## GaCrTiC (P-3m1)
r2SCAN results
DOS(EF): 0.37 per eV per atom

## Ta5VSn2 (P-4m2)
r2SCAN + spin-orbit coupling results
anisotropy constant K: -1.51 MJ/m³
E_MCA: -1.4 meV per magnetic atom